Crystal  Symmetry  Case  Functional  Electron work function [eV]
RuRh2Pt(110)  P4mm  7.6 Å slab  TM  5.25